When RhSbTe (pyrite type) is measured, the density is 8.96 g/cm³ (298 K, X-ray density). We ran r2SCAN+D4 on RhSbTe (space group P2<sub>1</sub>3, No. 198) and found that its density is 8.83 g/cm³ and its energy above competing phases is -66 meV/atom.